Computed values

## Sn3O4F4 [C2/c]
DFT-r2SCAN results
electronic contribution to the dielectric constant from r2SCAN: 3.11

## Sr3Ga3Ge2SbO14 [P321, no. 150]
DFT-r2SCAN results
electronic contribution to the dielectric constant from r2SCAN: 3.25

## HgCdBe2Te4 [I-4]
DFT-r2SCAN results
electronic contribution to the dielectric constant from r2SCAN: 8.39

## Rb2Y3BO4N2 [P63/mmc]
DFT-r2SCAN results
electronic contribution to the dielectric constant from r2SCAN: 3.67

## BaHgSe2 [Pca21, no. 29]
DFT-r2SCAN results
electronic contribution to the dielectric constant from r2SCAN: 6.29

## kappa-aluminum oxide
DFT-r2SCAN results
electronic contribution to the dielectric constant from r2SCAN: 3.03
measured: Al2O3 (phase not stated): electronic permittivity 3.1 (square of refractive index)

## Mg3BeS4 [Pmn21]
DFT-r2SCAN results
electronic contribution to the dielectric constant from r2SCAN: 4.05

## Y3W2SbO12 [P2]
DFT-r2SCAN results
electronic contribution to the dielectric constant from r2SCAN: 5.28

## HfSn2O6 [P42/mnm]
DFT-r2SCAN results
electronic contribution to the dielectric constant from r2SCAN: 4.15

## ordered Cs0.5K0.5Si [I41/acd, no. 142]
DFT-r2SCAN results
electronic contribution to the dielectric constant from r2SCAN: 5.98

## Ca4H5(NH)(NH2) [Pmc21, no. 26]
DFT-r2SCAN results
electronic contribution to the dielectric constant from r2SCAN: 3.60

## ZnSc3InGa4TiO15 [P21, no. 4]
DFT-r2SCAN results
electronic contribution to the dielectric constant from r2SCAN: 4.41